Simulation summary

## pristine Ta(110), ordered monolayer of the thiol C6H5F9S (R-SH → RS* + ½ H2, R = 1H,1H,2H,2H-perfluorohexyl), molecular coverage 3.26 nm⁻², 1 per periodic cell
rev-vdW-DF2 results
remark: this kind of calculation missed its lab check; such tilts were far too large
tilt of the tails from the surface normal: 42 degrees

## reaction Sc(cyclo[CCHCHCHCH])CpCl* → ScCpCl* + cyclo[CCHCHCHCH]* on Sc/Si-terminated ScSi(010) (axes c < a < b)
harmonic transition-state theory on RPBE//rev-vdW-DF2 results
remark: the saddle has no imaginary mode on a rigid slab; DFT didn't follow the whole path
log10 of the forward rate constant in s⁻¹ (200 °C): 3.2
log10 of the forward rate constant in s⁻¹ (300 °C): 4.9
log10 of the forward rate constant in s⁻¹ (400 °C): 6.2
log10 of the backward rate constant in s⁻¹ (300 °C, per site at unit coverages): 9.6

## corundum (alumina), copper substitutional on aluminum, net magnetization 1 μB (q = +1), 2 μB (q = 0)
HSE06 results
remark: such barriers missed their lab check, and real ones can be far lower
classical capture barrier from the configuration-coordinate curves (hole capture at charge 0): 0.08 eV

## aqueous cleavage of the Ga-O bond of Ga(OH)2(H2O)-OZn(OH)(H2O)2 (a cluster model of an oxide of In, Ga, Zn or Sn, such as IGZO or ITO) by acid hydrolysis with H3O⁺, reactants plus 3 explicit H2O, etchant conc. 1 M, hydrolysis route
ωB97M-V/C-PCM//B3LYP-D4 results
remark: this method missed its lab check; the change with temperature is unreliable; the metal has fewer neighbors than in many solids, so may react far more easily than its film; the metal may hold too few waters; ωB97M-V's barriers on metals are below measured ones; forms with a further bridge, which can be much lower, were left out
log10 of the Eyring rate per bond in s⁻¹ (80 °C, 1 mol/L of etchant): 4.1
log10 of the Eyring rate per bond in s⁻¹ (160 °C, 1 mol/L of etchant): 5.7

## reaction Al(CH3)2Cl* → Al(CH3)2* + Cl* on Al-terminated Al3Ta(110) precovered with 8.6 CH3O per nm², slab area 1.4 × 10⁻¹⁴ cm² per cell
harmonic transition-state theory on RPBE//rev-vdW-DF2 results
remark: an adsorbed state may be short-lived; the layer has a lower arrangement that the search missed; the saddle has no imaginary mode on a rigid slab; the surface itself rearranges; the layer rearranges into a higher form than its reference, and a lower one may exist; may be too fast, as any rise to the separated fragments isn't counted; the reactant is unbound in this method, so this means little
log10 of the forward rate constant in s⁻¹ (200 °C): -31.5
log10 of the forward rate constant in s⁻¹ (300 °C): -24.4
log10 of the forward rate constant in s⁻¹ (400 °C): -19.4

## an extra Ga atom in amorphous Ir45Ta55, relaxed from the largest voids, mean over sites
r2SCAN results
remark: a learned potential made the glass
Bader charge of Ga (at rest): -0.04 e
Bader volume of Ga (at rest): 13.4 Å³
magnetic moment of Ga (at rest): 0 μB
distance from Ga to its nearest atom (at rest): 2.47 Å

## O split-off from the MoO2(acac)2 adsorbate, leaving MoO(acac)2* and O*, on Mo(321) precoated with 7.8 H per square nanometre, 1.67 nm² cell, acac: acetylacetonate
optB88-vdW//rev-vdW-DF2 results
remark: the same calculation in rev-vdW-DF2 missed its lab check on clean surfaces' barriers; the barrier may be far too high, as the path may not begin at the reactant's lowest pose; no saddle was found on the path
energy of the proposed path's top above the adsorbed reactant: 1.02 eV
energy of the proposed path's top relative to the gas-phase reactant: -5.05 eV

## cleavage of SiH2I2* into SiH2I* and I* on NiSi(111) with Ni/Si termination and 1.9 preadsorbed EtCp per nm², slab area 1.54 × 10⁻¹⁴ cm² per cell
r2SCAN+rVV10//rev-vdW-DF2 results
remark: not checked against measurements
reaction energy (each species adsorbed separately): -1.34 eV

## amorphous mixed oxide of indium, gallium and zinc in the atomic proportions 1:4:1, Ga atom (bonded to 6 O; 3.73 Å from the defect) at an O vacancy (charge 0; the missing O was bonded to 1 In, 2 Ga and 1 Zn; nearest metals Ga at 1.5 Å, Zn at 1.8 Å, In at 2.3 Å, Ga at 2.8 Å and Zn at 3.1 Å)
HSE06 on r2SCAN geometries results
remark: such values missed their lab check; a learned potential made the glass
quadrupole coupling C_Q of ⁷¹Ga: 23.5 MHz

## HfZrO4 (Pc), C on O's site next to Y on Zr's site, polar orthorhombic phase, Hf and Zr in alternate (001) planes, charge +2, spin 1/2, on the O site with 2 Hf and 2 Zr at a mean 2.19 Å, about C1 symmetry
HSE06 results
net spin on all the C atoms: 0.56 electrons
net spin on all the Hf atoms: 0.09 electrons
net spin on all the O atoms: 0.26 electrons
net spin on all the Y atoms: 0.00 electrons
net spin on all the Zr atoms: 0.08 electrons

## C (Fd-3m), Fe on C's site, charge -1, spin 1/2, about C3v symmetry
DD-PBE0 on HSE06 geometries results
net spin on all the C atoms: 0.35 electrons
net spin on all the Fe atoms: 0.65 electrons

## reaction Co(iPr-amd)2(g) → Co(s) + 3/2 HiPr-amd(g) + 1/2 CH3CH(CH3)NCCH2(g) + 1/2 CH3CN(g) + 1/4 C2H4(g), HiPr-amd: N,N'-diisopropylacetamidine, iPr-amd: N,N'-diisopropylacetamidinate
ωB97M(2) with measured sublimation enthalpies results
remark: the same calculation in ωB97M-V missed its lab check
reaction enthalpy at 298 K: 0.83 eV

## breaking by OH⁻, in water, of the Ge-Ge bond of a corner Ge(OH)-Ge on a ten-atom germanium cage capped with H (a (111)-face cluster model of germanium), extra explicit H2O: 3, etchant: 1 mol/L, pathway: direct, no adduct
ωB97M-V/C-PCM//B3LYP-D4 results
remark: this method missed its lab check
Gibbs energy of the reactant complex relative to the separated reactants (25 °C): 9.9 kJ/mol
Gibbs energy of the intermediate relative to the separated reactants (with the bond broken and a new group on the center, 25 °C): 37.4 kJ/mol
Gibbs energy of the second transition state relative to the separated reactants (H transfer, 25 °C): 80.5 kJ/mol
Gibbs energy of the product complex relative to the separated reactants (25 °C): 34.9 kJ/mol

## reaction Al(N(CH3)2)2* → Al(N(CH3)2)* + N(CH3)2* on Al/Co-terminated CoAl(110) precovered with 14.3 Al per nm², slab area 0.91 × 10⁻¹⁴ cm² per cell
RPBE//rev-vdW-DF2 results
remark: this method puts whole depositions too far uphill
reaction energy (each species adsorbed separately): 0.20 eV

## amorphous gallium zinc oxide with an atomic Ga:Zn ratio of 1:5, Zn atom (bonded to 4 O; 3.56 Å from the defect) at an O vacancy (charge +2; the missing O was bonded to 4 Zn; nearest metals Zn at 2.0 Å, Zn at 2.2 Å, Zn at 2.6 Å, Zn at 2.9 Å and Zn at 3.3 Å)
r2SCAN results
remark: such values missed their lab check; a learned potential made the glass
quadrupole coupling C_Q of ⁶⁷Zn: 22.4 MHz
field-gradient asymmetry η: 0.87

## wurtzite zinc oxide (P63mc, no. 186), potassium substitutional on zinc, net charge -1 per defect, number density 1 x 10^20/cm^3, scattering by free charge carriers excluded
r2SCAN + T-matrix and Boltzmann transport results
remark: this method missed its lab check on dopants that give free carriers; the defect's scattering is probably a little low
mean phonon-defect scattering rate (1.5 THz): 11 ns⁻¹
mean phonon-defect scattering rate (2 THz): 92 ns⁻¹
mean phonon-defect scattering rate (3 THz): 55 ns⁻¹
mean phonon-defect scattering rate (4 THz): 44 ns⁻¹

## rock-salt magnesium oxide, titanium substitutional on magnesium paired with an oxygen-site vacancy, charge -1, spin 3/2, about C4v symmetry, nucleus: Mg with 5 O at 2.11 to 2.15 Å, 2.81 Å from the atom with the most spin, mean of 4 alike
PBEsol on HSE06 geometries results
remark: not a gapped ground state in this method
quadrupole coupling eQVzz/h of ²⁵Mg: -3.10 MHz
net spin on the atom (in its Voronoi cell): 0.104 electrons

## clean monoclinic HfO2(-111) surface, C atom (bonded to 3 H and Pt, and to Hf of the surface) of intact adsorbed Pt(MeCp)Me3, surface coverage 0.76 nm⁻²
HSE06 ΔSCF on r2SCAN+rVV10 geometries results
remark: its lab check passed, but had no case like this
core-level C 1s binding energy (from the vacuum level of the adsorbate-free surface, calibrated to one measured line): 289.48 eV

## bcc iron, substitutional germanium impurity
RPBE results
remark: this method missed its lab check
isotropic principal value of the elastic dipole (positive if it expands the crystal): 5.4 eV

## Langmuir–Hinshelwood step H* + Ti(CH3)Cl3* → Ti(CH3)Cl2* + HCl* over silicon-terminated C49-TiSi2(021) (a < c < b cell)
harmonic transition-state theory on r2SCAN+rVV10//rev-vdW-DF2 results
remark: the same calculation in rev-vdW-DF2 missed its lab check on barriers; the surface itself rearranges; only an estimate, as no saddle converged
log10 of the backward rate constant in s⁻¹ (300 °C, per site at unit coverages): 7.4

## bare anatase TiO2(101), C atom (in C4H12HfN2; bonded to 3 H and N; one of 4 alike) of the adsorbed product of the step Hf(NMe2)3* → Hf(NMe2)2* + NMe2* (earlier: Hf(NMe2)4 dissociates at its bond to NMe2), coverage 0.86 per nm²
r2SCAN on r2SCAN+rVV10 geometries results
remark: the product may have lower forms
Bader charge of C (ground state): 0.34 e
Bader charge of C (with the core hole, counting its charge): -0.79 e
adsorbate's gain of Bader electrons with the core hole (which overstates the charge transfer): 0.21
range of the initial-state C 1s shifts over the like atoms (highest less lowest): 0.13 eV

## cubic BN (boron nitride) (F-43m, no. 216), cleavage along the (100) plane, interlayer spacing 0.90 Å at the cut, B termination on one face and N on the other
r2SCAN results
traction (at a rigid opening of 0.15 Å): 86.7 GPa
traction (at a rigid opening of 0.3 Å): 145.5 GPa
traction (at a rigid opening of 0.45 Å): 178.3 GPa
traction (at a rigid opening of 0.55 Å): 187.9 GPa
traction (at a rigid opening of 0.6 Å): 184.4 GPa
traction (at a rigid opening of 0.8 Å): 142.5 GPa

## first intermediate in the aqueous cleavage of the Ge-O bond of Ge(OH)3-OSiH3 (a cluster model of SiGe's oxide) by HF, 2 further explicit waters, etchant at 1 mol/L, associative path; at this point: adduct
B3LYP-D4/C-PCM results
Ge-O distance (bond to the leaving group): 1.901 Å
Ge-F distance (new bond): 1.877 Å
angle between the new bond and the bond to the leaving group: 180 degrees

## amorphous indium gallium oxide with an atomic In:Ga ratio of 3:1, O atom (neighbours In at 2.02 Å (which has 4 O), In at 2.12 Å (5 O), In at 2.13 Å (6 O); 3.0 Å from the defect) at an O vacancy holding one H (charge +1; as H on metal; the missing O was bonded to 3 In and 1 Ga; nearest metals In at 2.0 Å, In at 2.4 Å, Ga at 2.5 Å, In at 2.6 Å and In at 2.8 Å)
r2SCAN results
remark: such values missed their lab check; a learned potential made the glass; includes a lasting rearrangement of the glass
quadrupole coupling C_Q of ¹⁷O: 3.10 MHz
field-gradient asymmetry η: 0.65

## tetragonal NbAs (niobium arsenide) (I41md, no. 109), freestanding 0.69-nm-thick (100)-oriented thin film, 4 atomic layers thick, top surface covered by an ordered oxygen overlayer at 2.4 atoms nm⁻²
PBEsol + non-self-consistent spin-orbit coupling on rescaled r2SCAN geometries results
remark: a slightly lower magnetic state may exist
density of states at the Fermi level (per atom of the conductor): 0.766 states/(eV atom)

## zinc-blende gallium phosphide (F-43m, no. 216), arsenic substitutional on gallium, net magnetization 0 μB (q = 0), 1 μB (q = -1)
HSE06 + one-dimensional multiphonon theory results
remark: the carrier changes its orbital on the way; from an extrapolated curve; such values missed their lab check badly, and real capture can be far faster
direct multiphonon capture cross-section at 300 K (electron capture at charge 0): 7.4e-16 cm²
direct multiphonon capture cross-section at 150 K (electron capture at charge 0): 8.9e-17 cm²
direct multiphonon capture cross-section at 450 K (electron capture at charge 0): 1.3e-15 cm²
direct multiphonon capture coefficient at 300 K (electron capture at charge 0): 1.4e-08 cm³/s
activation energy of the capture cross-section near 300 K (electron capture at charge 0): 0.05 eV

## reaction Hf(N(CH3)2)3(Cp)* + H* → Hf(N(CH3)2)2(Cp)* + HN(CH3)2* on Hf/N-terminated HfN(100)
harmonic transition-state theory on rev-vdW-DF2 results
remark: this method missed its lab check on barriers; a lower path, on which other bonds change too, may exist; only an estimate, as no saddle converged
log10 of the forward rate constant in s⁻¹ (200 °C, per site at unit coverages): -15.6
log10 of the forward rate constant in s⁻¹ (300 °C, per site at unit coverages): -10.3
log10 of the forward rate constant in s⁻¹ (400 °C, per site at unit coverages): -6.5
log10 of the backward rate constant in s⁻¹ (300 °C, per site at unit coverages): -14.6

## amorphous mixed oxide of indium, gallium and zinc in the atomic proportions 1:2:1, O atom (bonded to 1 In, 1 Ga and 2 Zn at 1.88 to 2.18 Å), quenched, defect-free, sample ID 7
r2SCAN results
remark: such values missed their lab check; a learned potential made the glass
quadrupole coupling C_Q of ¹⁷O: 2.67 MHz
field-gradient asymmetry η: 0.83

## 4H-silicon carbide (P63mc, no. 186), phosphorus substitutional on silicon paired with a scandium substitutional on silicon, 4H polytype, charge +1, spin 1/2, on the quasi-cubic site of Si and the quasi-cubic site of Si, about C1 symmetry, nucleus: Si with 4 C at 1.87 to 1.88 Å, 1.87 Å from the atom with the most spin
HSE06 results
net spin on the atom (in its Voronoi cell): 0.001 electrons
net s spin on the atom (in its PAW sphere): -0.003 electrons
net p spin on the atom (in its PAW sphere): -0.006 electrons
net d spin on the atom (in its PAW sphere): 0.008 electrons

## polar orthorhombic (Pca21) ZrO2 with Sc on 6.25% of the cation sites and H on 3.12% of the anion sites, stress-free, one quasi-random Zr30Sc2O62H2 cell
r2SCAN+rVV10 results
remark: not checked against measurements
lattice constant a: 5.259 Å
lattice constant b: 5.056 Å
lattice constant c: 5.085 Å

## bare NiAl(110) surface, ordered monolayer of the amine C10H6F17N (R-NH2 → RNH2*, R = 1H,1H,2H,2H-perfluorodecyl), molecular coverage 3.46 nm⁻², 2 per periodic cell
r2SCAN+rVV10 on rev-vdW-DF2 geometries results
remark: this kind of calculation missed its lab check; such changes were mostly too negative
change in work function on coating: -1.58 eV

## amorphous mixed oxide of indium, gallium and zinc in the atomic proportions 1:3:2, O atom (bonded to 1 Ga and 3 Zn; to 1 Ga and 2 Zn without the defect; 2.89 Å from the defect) at an O vacancy (charge 0; the missing O was bonded to 1 In, 2 Ga and 1 Zn; nearest metals In at 1.6 Å, Ga at 2.0 Å, Zn at 2.1 Å, Ga at 2.2 Å and Zn at 3.6 Å)
LAK on r2SCAN geometries results
remark: such values missed their lab check; a learned potential made the glass; the sign means little, as η is near 1
quadrupole coupling C_Q of ¹⁷O: 3.72 MHz